Calculated properties

crystal & system & functional & remark & result \\
\hline
gas-phase ion-pair formation e⁻ + Se(NH2)(OiPr) → Se(OiPr)⁺ + NH2⁻ + e⁻ & - & B2GP-PLYP-D3(BJ)//ωB97X-D3(BJ) & not checked against measurements & 0 K thermochemical threshold energy 10.14 eV \\
PO* dissociation to O* and P* on the Mo(110) surface & - & harmonic transition-state theory on r2SCAN+rVV10//rev-vdW-DF2 & the same calculation in rev-vdW-DF2 missed its lab check on barriers & base-10 logarithm of the forward reaction rate constant in s⁻¹ at 200 °C 11.3; base-10 logarithm of the forward reaction rate constant in s⁻¹ at 300 °C 11.6; base-10 logarithm of the forward reaction rate constant in s⁻¹ at 400 °C 11.9; log10 of the site-normalized backward rate constant in s⁻¹ at unit coverages, 300 °C -5.5 \\
electron-impact dissociative attachment of GeFI₃ gas forming GeFI₂ and I⁻ & - & PBE0-D3(BJ)//ωB97X-D3(BJ) & not checked against measurements & 0 K thermochemical threshold energy -0.57 eV \\
isolated neutral As–Re diatomic system & lowest-lying state found, measured from the free-atom dissociation limit & scalar-relativistic CCSD(T) & not checked against measurements & V(r = 0.6 Å) 1533.9 eV; V(r = 0.7 Å) 845.2 eV; V(r = 0.8 Å) 496.5 eV; V(r = 0.9 Å) 304.7 eV \\
HNMe2 adsorbed on bare GaN(10-10) & molecular adsorption, coverage 1.01 nm⁻² & ωB97M-V//r2SCAN+rVV10 & not checked against measurements & adsorption energy, negative when adsorption is favourable -2.03 eV \\
low-density amorphous InGaZnO₄ (5.24 g/cm³) & O atom (bonded to 1 In, 1 Ga and 1 Zn; 2.75 Å from the defect) at an O vacancy holding one H (charge -1; as H on metal; the missing O was bonded to 2 In, 1 Ga and 1 Zn; nearest metals Zn at 1.8 Å, Ga at 1.9 Å, In at 2.0 Å, In at 2.6 Å and In at 3.8 Å) & LAK on r2SCAN geometries & such values missed their lab check; a learned potential made the glass; it may ionize in a larger cell; metals trap two of the electrons, and in HSE06 such forms are almost never as stable as charge +1 & ¹⁷O quadrupolar coupling constant C_Q 4.13 MHz \\
amorphous phase of In-Ga-Zn-O with 1:2:1 cation stoichiometry & O atom (bonded to 2 In and 1 Ga; to 1 In and 2 Ga without the defect; 2.29 Å from the defect) at an O vacancy holding one H (charge +1; as H on metal; the missing O was bonded to 1 In and 2 Ga; nearest metals Ga at 1.8 Å, In at 1.9 Å, Ga at 2.2 Å, Ga at 3.6 Å and Ga at 3.7 Å) & LAK on r2SCAN geometries & such values missed their lab check; a learned potential made the glass; includes a lasting rearrangement of the glass & ¹⁷O quadrupolar coupling constant C_Q 4.86 MHz \\
tetragonal SnO & V_O defect, q = +2 & r2SCAN & - & O Bader charge averaged over 3 atoms located 2.4 Å from the center of the defect -1.31 e; Sn Bader charge averaged over 4 atoms located 2.4 Å from the center of the defect 1.26 e; Bader atomic charge at a single O site (distance to defect centre: 2.5 Å) -1.32 e; O Bader charge averaged over 2 atoms located 3.8 Å from the center of the defect -1.31 e; O Bader charge averaged over 2 atoms located 3.9 Å from the center of the defect -1.31 e; Sn Bader charge averaged over 4 atoms located 4.3 Å from the center of the defect 1.33 e \\
pristine W(110) & reaction AlEt3 → C6H14Al* + H* (by C-H scission; AlEt3 = triethylaluminium) at a full inhibitor layer of (dimethylamino)trimethylsilane (bound by SiMe3(NMe2) → SiC5H14N* + ½ H2; 2.0 per nm²), slab cell with a surface area of 1.48 nm² & r2SCAN+rVV10 & not checked against measurements; the top may be a constrained point on the way into the layer & apparent barrier (transition state vs. separated reactants) 0.14 eV; change in transition-state energy due to the inhibitor (inhibited − uninhibited, most favorable site on each) 2.52 eV \\
the reaction BN* → B* + N* on Al/Sc-terminated Al3Sc(111) & - & RPBE//rev-vdW-DF2 & not checked against measurements; the surface itself rearranges; an adsorbed atom has sunk below the surface & reaction energy relative to isolated adsorbed species, without coadsorbate interactions 0.48 eV \\
a-Si₃N₄ with an areal density of 4.3 per nm² for NH₂ and 4.3 per nm² for NH & reaction N-H* + SiMe2(tBu)(NMe2) → N-SiMe2(tBu)* + HNMe2 (SiMe2(tBu)(NMe2) = (tert-butyl)(dimethylamino)dimethylsilane), slab cell with a surface area of 1.16 nm² & ωB97M-V//r2SCAN+rVV10 & r2SCAN+rVV10 missed its lab check on barriers; its edge-sharing tetrahedra may be unusually reactive; one patch of a glass that a learned potential made; the slab has a lower form & ΔE‡ (from the adsorbed state) 1.64 eV; apparent barrier (transition state vs. separated reactants) 0.83 eV \\
amorphous Ga-Zn oxide (Ga:Zn = 5:1) & Ga atom (neighbours O at 1.85, 1.92, 1.93, 1.98 and 2.02 Å; nearest metal Ga at 2.79 Å; 4.83 Å from the defect) at an O vacancy (charge +1; the missing O was bonded to 3 Ga and 1 Zn; nearest metals Ga at 1.6 Å, Ga at 1.9 Å, Zn at 2.6 Å, Ga at 2.8 Å and Ga at 3.6 Å) & LAK on r2SCAN geometries & not checked against measurements; a learned potential made the glass; the isotropic part lacks core polarization; this form is never the stable one in HSE06 & Fermi contact term of the ⁶⁹Ga nucleus 14.9 MHz; smallest-magnitude principal value of the ⁶⁹Ga hyperfine tensor 13.9 MHz; intermediate-magnitude principal value of the ⁶⁹Ga hyperfine tensor 14.0 MHz; ⁶⁹Ga hyperfine principal value (largest in magnitude) 16.9 MHz \\